[DFT (r2SCAN)] Mg5TiIr6 (Immm) (remark: metallic, and in good metals electrons carry most of the heat): B/G ratio = 1.92, longitudinal wave velocity = 4.82 km s⁻¹, transverse acoustic velocity = 2.68 km s⁻¹, vm = 2.98 km s⁻¹, θ_Debye = 362 K, minimum lattice thermal conductivity κ_min = 0.94 W m-1 K-1